Calculated properties

compound, symmetry, experiment, functional, remark, result
Ca3 Ge2 S8 Sr1, C2, -, HSE06, -, "D_calc 2.808 g cm⁻³; mean nearest-neighbour (NN) spacing 2.397 Å; unit-cell parameter a 7.632 Å; b-axis lattice constant 12.31 Å; length of lattice vector c 8.569 Å; ∠(a, c) of the conventional cell 116.4 degrees"
Ni1 Pt1 S2, I4122, -, r2SCAN, -, D_calc 7.677 g cm⁻³; mean nearest-neighbour (NN) spacing 2.240 Å; unit-cell parameter a 4.795 Å; length of lattice vector c 11.96 Å; mean interatomic distance between platinum and its 4 nearest neighbouring atoms 2.305 Å; mean interatomic distance between nickel and its 4 nearest neighbouring atoms 2.218 Å
BaSr3Cu4O8, Cm, -, PBEsol, -, "D_calc 5.551 g cm⁻³; mean nearest-neighbour (NN) spacing 2.034 Å; unit-cell parameter a 7.356 Å; b-axis lattice constant 7.881 Å; length of lattice vector c 8.281 Å; ∠(a, c) of the conventional cell 102.9 degrees"
antimony oxysulfide (Sb2OS2), Cmc21, "Sb2OS2 (kermesite, P-1): density = 4.68 g/cm³", r2SCAN, -, D_calc 4.883 g cm⁻³; mean nearest-neighbour (NN) spacing 2.327 Å; unit-cell parameter a 3.831 Å; b-axis lattice constant 16.20 Å; length of lattice vector c 7.093 Å; average Sb nearest-neighbor distance 2.145 Å
Al2 As1 Ga5 N5 P1, Cm, -, r2SCAN, -, "D_calc 5.058 g cm⁻³; mean nearest-neighbour (NN) spacing 1.997 Å; unit-cell parameter a 24.25 Å; b-axis lattice constant 3.372 Å; length of lattice vector c 4.732 Å; ∠(a, c) of the conventional cell 101.0 degrees"
CrMnNi4, Amm2, -, PBEsol, doubtful, D_calc 8.964 g cm⁻³; mean nearest-neighbour (NN) spacing 2.444 Å; unit-cell parameter a 4.012 Å; b-axis lattice constant 2.446 Å; length of lattice vector c 12.90 Å; mean interatomic distance between nickel and its 12 nearest neighbouring atoms 2.462 Å
Al4 Ca1 Po8 Sr1, P422, -, HSE06, -, D_calc 6.440 g cm⁻³; mean nearest-neighbour (NN) spacing 2.845 Å; unit-cell parameter a 8.464 Å; length of lattice vector c 6.866 Å; mean interatomic distance between strontium and its 8 nearest neighbouring atoms 3.597 Å; mean interatomic distance between calcium and its 8 nearest neighbouring atoms 3.519 Å
Ni2 Si4 Ta1 Ti1, Pmm2, -, r2SCAN, -, D_calc 7.165 g cm⁻³; mean nearest-neighbour (NN) spacing 2.423 Å; unit-cell parameter a 3.475 Å; b-axis lattice constant 3.585 Å; length of lattice vector c 8.531 Å; mean interatomic distance between silicon and its 12 nearest neighbouring atoms 2.735 Å
Ag2 Cu2 Rh3, Cmcm, -, r2SCAN, -, D_calc 10.86 g cm⁻³; mean nearest-neighbour (NN) spacing 2.660 Å; unit-cell parameter a 3.833 Å; b-axis lattice constant 27.56 Å; length of lattice vector c 3.771 Å; mean interatomic distance between copper and its 12 nearest neighbouring atoms 2.741 Å
Ba1 O1 S2, Aea2, -, HSE06, -, D_calc 3.333 g cm⁻³; mean nearest-neighbour (NN) spacing 1.969 Å; unit-cell parameter a 8.251 Å; b-axis lattice constant 8.004 Å; length of lattice vector c 6.562 Å; average O nearest-neighbor distance 1.709 Å
Sn4Zn4Te3Se5, Cmm2, -, rev-vdW-DF2, -, D_calc 5.538 g cm⁻³; mean nearest-neighbour (NN) spacing 2.716 Å; unit-cell parameter a 8.611 Å; b-axis lattice constant 8.761 Å; length of lattice vector c 12.04 Å; mean interatomic distance between selenium and its 4 nearest neighbouring atoms 2.727 Å
Cu2 Hf1 Pd1 Sc2 Zn3, Amm2, -, PBEsol, -, D_calc 8.086 g cm⁻³; mean nearest-neighbour (NN) spacing 2.612 Å; unit-cell parameter a 3.318 Å; b-axis lattice constant 12.24 Å; length of lattice vector c 7.061 Å; mean interatomic distance between hafnium and its 13 nearest neighbouring atoms 2.918 Å
AlGa5Si6P6, Cm, -, HSE06, -, "D_calc 3.314 g cm⁻³; mean nearest-neighbour (NN) spacing 2.329 Å; unit-cell parameter a 6.667 Å; b-axis lattice constant 11.55 Å; length of lattice vector c 9.761 Å; ∠(a, c) of the conventional cell 103.2 degrees"
Au3 Co3 Cu2 Sc8, I4/mmm, -, PBEsol, -, D_calc 7.747 g cm⁻³; mean nearest-neighbour (NN) spacing 2.772 Å; unit-cell parameter a 4.581 Å; length of lattice vector c 25.62 Å; mean interatomic distance between gold and its 8 nearest neighbouring atoms 2.794 Å; mean interatomic distance between cobalt and its 8 nearest neighbouring atoms 2.794 Å
Se4 Sn2 Te2 Zr1, Cm, -, r2SCAN+D3(BJ), -, "D_calc 5.794 g cm⁻³; mean nearest-neighbour (NN) spacing 2.741 Å; unit-cell parameter a 14.73 Å; b-axis lattice constant 3.832 Å; length of lattice vector c 9.494 Å; ∠(a, c) of the conventional cell 105.7 degrees"
Cu1 Fe1 Pd4 Pt3, Fmm2, -, r2SCAN, -, D_calc 14.38 g cm⁻³; mean nearest-neighbour (NN) spacing 2.675 Å; unit-cell parameter a 3.881 Å; b-axis lattice constant 11.47 Å; length of lattice vector c 11.72 Å; mean interatomic distance between platinum and its 12 nearest neighbouring atoms 2.737 Å